DFT results

| compound | space group | system | method | remark | result |
|---|---|---|---|---|---|
| monoclinic zirconium dioxide | P21/c | Mg at the Zr position (Mg_Zr), lowest-energy configuration for each charge state | r2SCAN | not checked against measurements | relaxation volume of the defect with charge -2, electron chemical potential at the VBM 2.2 Å³; trace of the relaxation volume tensor for q = -2, EF at the CBM 1.9 Å³; sensitivity of the defect formation energy to biaxial tensile strain in the (001) plane, charge state -2, electron chemical potential at the VBM -47 meV/%; first derivative of the defect formation energy with respect to tensile strain, [100] uniaxial stress, q = -2, Fermi level pinned at the top of the valence band -82 meV/% |
| SiC (polytype 3C, space group F-43m, dopant B, Si-site dopant occupancy 6.25%, concentration 3.0×10²¹ cm⁻³) | - | neutral dopants in a periodic supercell, undoped r2SCAN lattice parameters, without SOC | HSE06 on r²SCAN geometries | this method missed its lab check | calculated band-gap change ΔEg for jellium hole doping of the pure host to the same carrier concentration -0.011 eV; optical effective mass of the undoped host with the same number of holes in a jellium background 0.692 m0; unscreened Drude plasma frequency of the pure host with equivalent jellium-compensated hole doping 2.46 eV |
| gadolinium-doped wurtzite GaN (8.33% of cation sites) | - | 0 GPa, Ga44Gd4N48 quasirandom supercell, single configuration | LDA | not checked against measurements | a-axis lattice parameter 3.209 Å; lattice constant c 5.181 Å |
| beta-silicon nitride | - | As at the Si position (As_Si), lowest-energy configuration for each charge state | r2SCAN | not checked against measurements | lowest principal value of the defect elastic dipole, q = -1, Fermi energy at the valence-band maximum (expansion positive) 0.4 eV; elastic dipole P_mid (intermediate eigenvalue, positive for outward expansion of the crystal), charge -1, EF = VBM 5.0 eV; largest elastic dipole eigenvalue at charge -1, Fermi energy at the valence-band maximum (positive if the lattice expands) 18.9 eV |
| bilayer of α-In2Se3-type Ga2S3 (fourfold side down) in AbBcA AcCbA stacking | - | atomic planes listed from the bottom, A/B/C for anions and a/b/c for cations | optB86b-vdW | not checked against measurements; sensitive to the choice of valence shells | energy relative to AbBcA BaAcB stacking 72.05 meV per unit cell; d_int (distance between the layers' facing atomic planes) 3.737 Å |
| solid Mo(C6H9)(C5H5)(CO)2 (C6H9 has SMILES C1=CCCC[CH-]1) | - | molecular crystal, space group P21/c, 4 formula units per primitive cell, hypothetical packing copied from the Cr analogue | r²SCAN-D4//rev-vdW-DF2 | the same calculation in rev-vdW-DF2 missed its lab check on differences between like compounds | static sublimation energy without vibrational contributions 98.3 kJ/mol; ΔH_subl at 298 K (est., static energy less 2RT) 93.4 kJ/mol; D4 contribution to ΔE_sub (static) 59.8 kJ/mol |
| O at an interstitial site in a-InGaZnO4 | - | at a site where it rests at charge 0 as a peroxide ion, with O bonded to Ga at 1.86 Å, Ga at 2.25 Å, and O bonded to Zn at 1.92 Å, Fermi level at the conduction band minimum, against ½O2 | HSE06 (relaxed in HSE06) | a learned potential made the glass; not checked against measurements, and a related check on crystals missed; one site in one model; includes a lasting rearrangement of the glass | E_form, charge state 0 1.05 eV; E_form, charge state -1 -0.20 eV; E_form, charge state -2 -1.56 eV |
| H2* → 2 H* on Ru(0001) | - | - | rev-vdW-DF2 | it probably has a faster way to split | d(H–H) at the saddle point for the bond being cleaved 1.18 Å; magnitude of the imaginary frequency at the transition state in the rigid-slab approximation 768 cm^-1; net Bader charge on the adsorbate in the activated complex -0.12 e |
| junction of two C2/m-phase CuAl(010) electrodes with interfacial F at an areal density of 7.4 atoms nm⁻² | - | written bottom/top, parallel close-packed rows | RPBE | the same calculation in r2SCAN missed its lab check; an idealized interface; a lower structure may exist | separation energy per unit area at the weakest plane 0.76 J/m² |
| adatom of Au on free-standing puckered monolayer GeS | - | - | rev-vdW-DF2 | such values missed their lab check | ε(1+/0) − Ev 0.51 eV; Ec − ε(1+/0) 1.15 eV; vacuum-referenced (+1/0) charge transition level -4.65 eV |
| GaN (P63mc) with O on 2.78% of the N sites (1.2×10²¹ cm⁻³) | - | periodic array of neutral dopants, at the undoped r2SCAN lattice, no spin-orbit coupling | HSE06 on r²SCAN geometries | not checked against measurements | cell volume times rms matrix element of the dopant potential between conduction states separated by 0.61 Å⁻¹ and lying 1.21 eV from the band edge 150 eV Å³ |
| the reaction CH3CH* + O* → CH3C* + OH* on Mo(321) | - | - | rev-vdW-DF2 | - | length of the breaking C-H bond in the transition state 1.42 Å; transition-state H–O distance for the bond being formed 1.24 Å; magnitude of the imaginary frequency at the transition state in the rigid-slab approximation 1461 cm^-1; net Bader charge on the adsorbate in the activated complex -1.63 e; zero-point energy contribution to the forward activation barrier -0.13 eV |
| the gas-phase dissociation SiF3(StBu)⁻ (in loosely held pieces) → SiF2(StBu)⁻ + F | - | - | ωB97M-V//ωB97X-D3(BJ) | not checked against measurements | 0 K dissociation energy 5.47 eV |
| clean AlN(10-10) slab | - | O atom (bonded to H and C, and to Al of the surface) of intact adsorbed EtOH, coverage 1.08 × 10¹⁴ cm⁻² | r²SCAN+rVV10 | at best metastable, as a reacted form is lower | bonded O–H distance 0.97 Å; bonded O–C distance 1.46 Å; adsorbate–surface O–Al bond length 1.90 Å; height relative to the topmost heavy atom of the surface before adsorption 1.8 Å |
| SiO2(101) surface in the α-cristobalite phase with a silanol number of 4.9 OH/nm² (single silanols) | - | etch step (*O)3Si(SH) + H2O(g) → (*O)3Si(OH) + H2S(g) (H2O replacing SH), 1.63 nm² surface cell | HSE06-D3(BJ)//r²SCAN+rVV10 with a CCSD(T) cluster correction | r2SCAN+rVV10 missed its lab check on barriers; a higher saddle may lie on the way | barrier height ΔE‡ above the adsorbed pre-reaction complex 1.55 eV; E(TS) − E(separated reactants) 0.82 eV; energy barrier for the back reaction from the adsorbed product complex 1.68 eV |
| CH2C(CH2)NH adsorbate on CoSi2(111), Si-terminated | - | - | RPBE//rev-vdW-DF2 | the same calculation in rev-vdW-DF2 missed its lab check | formation energy taking CH4(g), NH3(g) and H2(g) as reference states 3.91 eV |
| monoclinic hafnia | P21/c | Fe in an interstitial position (Fe_i) | r2SCAN | this charge state isn't settled | nearest-neighbour Fe–O distance, charge state +2 1.88 Å |
| overlayer of SiH3 on Si-terminated C49-TiSi2(021) (a < c < b setting) | - | surface cell area 1.36 nm² | RPBE//rev-vdW-DF2 | not checked against measurements; at best metastable in rev-vdW-DF2 | adlayer formation energy per adsorbate at 7.4/nm², with gaseous SiH4 and H2 as reference states 0.13 eV |
| sapphire (aluminum oxide) | - | vacancy on the Al sublattice next to a vacancy on the O sublattice (V_Al–V_O), lowest-energy configuration for each charge state | HSEsol | the supercell may bias an open shell's anisotropy; not checked against measurements | sensitivity of the defect formation energy to biaxial tensile strain in the (001) plane, charge state +1, electron chemical potential at the VBM -18 meV/%; lowest slope of formation energy vs. tensile strain among defect orientations, uniaxial stress along [100], charge +1, Fermi level at the valence band maximum -42 meV/%; max ∂E_form/∂ε for [100] uniaxial stress, tension positive, maximum taken over orientations, charge state q = +1, εF = VBM 23 meV/% |
| +2 charge state of the peroxide created when holes self-trap in amorphous 10:1:1 In-Ga-Zn oxide | - | localized within a few Å of a VBM O site, initially with d(O–Ga) = 1.89 Å and d(O–In) = 2.10, 2.25, 2.38 Å | HISS | a learned potential made the glass; not checked against measurements, and a related check on crystals missed; one site in one model; includes a lasting rearrangement of the glass | Ec − ε(2+/0) 1.70 eV; ε(2+/0) − Ev 1.34 eV |
| silicon-I | - | Hf in an interstitial position (Hf_i), charge +2, spin 1, about C3v symmetry, nucleus: Si with 4 Si at 2.33 to 2.52 Å and 1 Hf at 2.52 Å, 2.52 Å from the atom with the most spin, mean of 3 alike | r²SCAN on HSE06 geometries | the ground state is unsure; the isotropic part lacks core polarization | isotropic hyperfine constant a(²⁹Si) -8.76 MHz; anisotropic part b of the silicon-29 hyperfine interaction (where A∥ = a + 2b) -1.48 MHz |
| gas-phase reaction CH3CH(CH3)NCHCH3 → CH3CHCH2 + CH3CHNH | - | - | transition-state theory on r²SCAN-D4//PBE0-D3(BJ) with Lindemann falloff | the same calculation in ωB97M-V missed its lab check on main-group rates | log10 of the rate coefficient in s⁻¹ at 300 °C with N2 as bath gas at 100 Pa -9.5 |
| gaseous Rh(C5Me5)(cod) | - | name: (1,5-cyclooctadiene)(pentamethylcyclopentadienyl)rhodium | binary-encounter-Bethe (BEB) theory on Hartree-Fock orbitals with an ωB97M-V threshold | not checked against measurements; Hartree-Fock's electronic state may differ from DFT's | k_ion (Maxwellian electrons, kBT = 2 eV) 2.2e-15 m³/s; k_ion (Maxwellian electrons, kBT = 3 eV) 1.3e-14 m³/s; k_ion (Maxwellian electrons, kBT = 5 eV) 7e-14 m³/s; k_ion (Maxwellian electrons, kBT = 10 eV) 3.4e-13 m³/s |
| an isolated pair of neutral Kr and Bi atoms | - | lowest electronic state found, head-on collision, by centre-of-mass energy | scalar-relativistic r²SCAN | not checked against measurements | distance of closest approach at 300 eV 0.985 Å; distance of closest approach at 1000 eV 0.727 Å; distance of closest approach at 3000 eV 0.526 Å |